Calculated properties

| formula | space group | case | theory | remark | result |
|---|---|---|---|---|---|
| (0001) surface of ruthenium with every fcc hollow occupied by one hydrogen atom | - | surface Ru atom (bonded to 2 H and 9 Ru, and to C of the adsorbate; level with the adsorbate-free surface's top heavy atom; one of 3 alike) beside intact adsorbed CH2, θ = 0.99 nm⁻² | r²SCAN+rVV10 | a bond of the surface opens | bonded Ru–H distance 1.91 Å; smallest bond length d(Ru–Ru) 2.62 Å; Ru-Ru bond length (max) 2.74 Å; Ru(surface)-C(adsorbate) bond distance 2.32 Å |
| Ta | Im-3m | Ti migration by the vacancy mechanism, on Ta's site, paired with a vacancy of Ta | PBEsol on r²SCAN geometries | the same calculation in r2SCAN missed its lab check on differences between solutes | intrinsic diffusion activation energy (equilibrium vacancies) 3.93 eV; activation energy of diffusion at a fixed vacancy concentration 0.66 eV |
| HCO adsorbed on Al/Ni-terminated NiAl(110) | - | - | rev-vdW-DF2 | - | q_Bader(ads) -0.70 e; ΔΦ_ads at an area of 0.94 nm² per adsorbate -0.13 eV; upper end of the adsorbate's harmonic vibrational spectrum 2869 cm^-1 |
| reactant complex of the gas-phase protolysis ScCp3 + HCOOH → Sc(HCOO)Cp2 + CpH | - | singlet state | r²SCAN-D4//ωB97X-D3(BJ) | not checked against measurements | 298 K enthalpy referenced to the isolated reactants -66.7 kJ mol⁻¹ |